RPBE on rescaled r2SCAN geometries run on cubic W (space group Im-3m), unsupported 0.48-nm-thick nanosheet with (100) faces, made, d = 3 ML, current parallel to [011], T = 300 K (remark: not checked against measurements; functionals differ widely on its moments) finished: ballistic conductance per width = 10.7 G₀/nm, ballistic conductance per cross-sectional area = 1.73 ×10¹⁵ S/m², ratio to the bulk's ballistic conductance per area = 2.11, ratio to the bulk's conductivity (at the same constant relaxation time) = 1.31, share of the ballistic conductance in the majority spin channel = 60 %
harmonic transition-state theory on r2SCAN+rVV10//rev-vdW-DF2 run on Ta(CH3O)4(ads) → Ta(CH3O)3(ads) + CH3O(ads) on TaSi2(10-12) with Si termination (remark: the same calculation in rev-vdW-DF2 missed its lab check on barriers; the surface itself rearranges) finished: log10 of the backward rate constant in s⁻¹ (300 °C, per site at unit coverages) = 3.6